## S diffusion along the Σ5 (310)[001] symmetric tilt grain boundary in fcc Cu
RPBE results
remark: the same calculation in r2SCAN missed its lab check
excess energy of S on a substitutional site over the most favorable S configuration there: 0.00 eV
energy of the S–vacancy pair on the Cu lattice sites above the S ground-state configuration there: 0.35 eV
E(S interstitial or interstitialcy) − E(most stable S state there): 0.27 eV